Computed values

crystal; symmetry; method; remark; energy of mixing from MgHg2Zn3S6 and MgHg2Be3S6 in the Cm structure [meV/atom]
monoclinic MgHg2Be2ZnS6; Cm, monoclinic; DFT-HSE06; doubtful: it includes the strain energy of another functional's geometry; 4.001